DFT results

When cubic SrS(100) on cubic CsBr(100) is calculated with r²SCAN+rVV10, the interfacial work of separation is 0.292 J m⁻², the minimum distance across the interface d<sub>min</sub> is 3.08 Å and the interface dipole potential is -0.176 eV. We ran r²SCAN+rVV10 on single-layer WSi<sub>2</sub>N<sub>4</sub> contacted by Y(10-10) and found that its work of adhesion W<sub>adh</sub> for rigid separation is 0.410 J m⁻², its interfacial separation d<sub>int</sub> is 2.61 Å, its work function Φ of the contact is 3.44 eV and its vacuum level with the sheet relative to that without it is -0.565 eV. When tetragonal PbF<sub>4</sub>(001) with a cubic Cu(110) overlayer, lattice match 2 is calculated with r²SCAN+rVV10 with HSE06 band edges (remark: this method failed a lab check: a barrier's change between two metals on one substrate), the barrier height Φ<sub>Bn</sub> is -0.111 eV and the barrier height Φ<sub>Bp</sub> is 3.87 eV. When R-3c Fe2O3(0001) on R-3 MgTiO3(0001) is calculated with r²SCAN+rVV10 with HSE06 band edges, the valence-band edge of Fe<sub>2</sub>O<sub>3</sub> above that of MgTiO<sub>3</sub> is 1.43 eV and the conduction-band edge of Fe<sub>2</sub>O<sub>3</sub> above that of MgTiO<sub>3</sub> is -0.394 eV. When cubic TaC(100) on cubic SrSe(100), lattice match 2 is calculated with r²SCAN+rVV10, the minimum distance across the interface d<sub>min</sub> is 2.83 Å and the interface dipole potential is 0.750 eV. When Fm-3m RbF(100) on P21 Te2O5(100) is calculated with r²SCAN+rVV10, the interfacial work of separation is 0.149 J m⁻², the minimum distance across the interface d<sub>min</sub> is 2.59 Å and the interface dipole potential is -0.713 eV. When cubic NaCl(100) on cubic CsPbCl<sub>3</sub>(100) is calculated with r²SCAN+rVV10, the interfacial work of separation is 0.359 J m⁻², the minimum distance across the interface d<sub>min</sub> is 2.94 Å and the interface dipole potential is -0.130 eV. When tetragonal BiOCl(001) on monoclinic Bi<sub>2</sub>In<sub>4</sub>S<sub>9</sub>(100) is calculated with r²SCAN+rVV10, the interfacial work of separation is 0.197 J m⁻², the minimum distance across the interface d<sub>min</sub> is 3.06 Å and the interface dipole potential is -0.549 eV.